First-principles data

Formula & Space group & Case & Method & Result \\
\hline
Os$_{3}$Sn$_{7}$ & No. 229 & - & r²SCAN & single-crystal elastic constant C11 222 GPa; single-crystal elastic constant C12 89.0 GPa; single-crystal elastic constant C44 24.9 GPa \\
Rb$_{2}$CdInBr$_{5}$ & No. 36 & - & r2SCAN+rVV10 & theoretical bandgap 2.5 eV \\
Sr6Te3Se2S & C2/m & - & r2SCAN+rVV10 & volume 33 Å³/atom \\
Ga$_{3}$AsTe$_{3}$ & No. 8 & - & r2SCAN+rVV10 & average Bader charge of Ga 0.69 e; average Bader charge of As -0.72 e; average Bader charge of Te -0.45 e \\
Ba$_{3}$Rh$_{2}$Bi$_{4}$ & No. 12 & - & r2SCAN+rVV10 & theoretical E$_{g}$^SOC 0.00 eV \\
Na$_{2}$PuZrTe$_{4}$ & No. 10 & - & r2SCAN+rVV10 & n(Pu 6d) per atom summed over filled states 2.2; n(Pu 5f) per atom summed over filled states 5.5; occupied Pu 5f band center relative to the Fermi level -1.00 eV; n(Zr 4d) per atom summed over filled states 2.8; occupied Zr 4d band center relative to the Fermi level -2.82 eV; n(Te 5s) per atom summed over filled states 1.7 \\
V$_{7}$Mo$_{3}$Cr$_{2}$ & No. 139 & - & r²SCAN & chromium site moment -1.53 Bohr magnetons \\
ZrIr$_{2}$Zn & No. 123 & - & r²SCAN & g(E$_{F}$) 0.40 per eV per atom \\
TlCr$_{3}$S$_{5}$ & No. 12 & - & r²SCAN & B/G ratio 1.63; speed of sound (longitudinal) 4.58 km/s; shear-wave speed c$_{s}$ 2.66 km/s; v$_{m}$ 2.96 km/s; Debye temperature T$_{D}$ 329 K; minimal lattice thermal conductivity (k$_{min}$) 0.77 W/m·K \\
Sr$_{4}$ZnGa & No. 123 & - & r2SCAN+rVV10 & volume-specific absorption cross-section σ$_{abs}$/V of a small sphere in H₂O (400–700 nm) 49 μm²/μm³; volume-specific absorption cross-section σ$_{abs}$/V of a small sphere in H₂O (700–1350 nm) 6.9 μm²/μm³ \\
Tl$_{3}$YSc$_{2}$Se$_{6}$ & No. 12 & - & r2SCAN+rVV10 & distance between the nearest scandium and selenium atoms 2.73 Å; distance between the nearest yttrium and selenium atoms 2.84 Å; distance between the nearest thallium and selenium atoms 3.22 Å \\
SrPtZnAl & No. 160 & - & r²SCAN & g(E$_{F}$) 0.36 per eV per atom \\
Y$_{7}$AsP$_{5}$ & No. 63 & - & r²SCAN & main component V$_{zz}$ of the EFG tensor at As 7.68 ×10²¹ V/m²; electric field gradient asymmetry η at the arsenic nucleus 0.59; magnitude of e²qQ/h at the As site 57.8 MHz; highest As NQR frequency 30.5 MHz \\
AgXeF$_{9}$ & No. 87 & - & r2SCAN+rVV10 & conduction-band effective mass parallel to the ab plane 14 m0 \\
C14H10BrNS & P-1 & - & r2SCAN+rVV10 & single-crystal elastic constant C11 15.9 GPa; single-crystal elastic constant C12 9.6 GPa; single-crystal elastic constant C13 10.1 GPa; single-crystal elastic constant C22 17.6 GPa; single-crystal elastic constant C23 10.5 GPa; single-crystal elastic constant C33 18.3 GPa \\
TiVMoO$_{6}$ & No. 102 & - & r2SCAN+U & volumetric mass density 5.02 g/cm³ \\
MoSb2 & C2/m & - & r²SCAN & average Bader charge of Mo 0.34 e; average Bader charge of Sb -0.17 e \\
ordered Nb$_{2}$In$_{0.5}$Ga$_{0.5}$C & No. 187 & - & r²SCAN & single-crystal elastic constant C11 311 GPa; single-crystal elastic constant C12 84.5 GPa; single-crystal elastic constant C13 130 GPa; single-crystal elastic constant C33 287 GPa; single-crystal elastic constant C44 123 GPa \\
Ba$_{2}$Au$_{4}$Zn$_{3}$In & No. 115 & - & r²SCAN & DOS at E$_{F}$ with SOC 0.44 per eV per atom \\
MgZrP & No. 129 & - & r²SCAN & g(E$_{F}$) 0.17 per eV per atom \\
Gd$_{5}$In$_{3}$ & No. 140 & 155Gd Mössbauer spectrum & r²SCAN & mean IS (vs. SmPd$_{3}$ source) 0.33 mm/s \\
Th4UO10 & R-3m & - & r2SCAN+U & average Bader charge of Th 2.77 e; average Bader charge of U 2.64 e; average Bader charge of O -1.37 e \\
Cs$_{2}$KHgBr$_{5}$ & No. 36 & - & r2SCAN+rVV10 & formation energy per atom -1.5 eV/atom \\
GdRh$_{3}$B$_{2}$ & No. 191 & - & r²SCAN & R(450 nm) 44 %; R(550 nm) 49 %; R(633 nm) 56 %; R(650 nm) 57 % \\